r²SCAN predicts that CoGe (P-62m) has a ΔE<sub>f</sub> of -0.1 eV/atom.